First-principles data

## hexagonal Co (cobalt metal) (#194), (0001) cleavage with Ta replacing Co atoms at the fracture plane, Ta coverage 4.78 atoms nm⁻² or 1 per 4 primitive 1×1 cells, no net cell charge, cleavage through a 1.98 Å interlayer gap
RPBE on rescaled PBEsol geometries results
remark: not checked against measurements
relaxed work of separation (both faces together): 3.86 J/m²

## hexagonal VSi2 (vanadium disilicide) (#180), cleavage along the (0001) plane, C40 phase, cleavage at an interlayer spacing of 2.11 Å, mixed V/Si termination on both faces
r²SCAN results
remark: not checked against measurements; r2SCAN probably overstates the clean faces' magnetism
relaxed work of separation (both faces together, in the 1×1 cell): 4.15 J/m²
rigid work of separation (both faces together, unrelaxed): 4.26 J/m²
peak traction (in rigid separation): 39.0 GPa
opening at the peak traction: 0.51 Å
rigid work of separation per broken bond: 0.79 eV

## hexagonal SiC (carborundum) (#186), cleavage along the (0001) plane, wurtzite, asymmetric cut between planes 1.90 Å apart, Si outermost on one half, C on the other
r²SCAN results
remark: not checked against measurements; may depend on the slab's thickness
relaxed work of separation (both faces together, in the 1×1 cell): 7.08 J/m²
rigid work of separation (both faces together, unrelaxed): 7.58 J/m²
rigid work of separation per broken bond: 3.87 eV

## orthorhombic ZrSi2 (zirconium disilicide) (#63), cleavage along the (101) plane, C49 structure, axes c < a < b, cut through an atomic plane whose atoms are split between the two faces, Si outermost on one face and Zr and Si on the other
PBEsol on rescaled r2SCAN geometries results
remark: not checked against measurements; may depend on the slab's thickness
relaxed work of separation (both faces together, in the 1×1 cell): 3.68 J/m²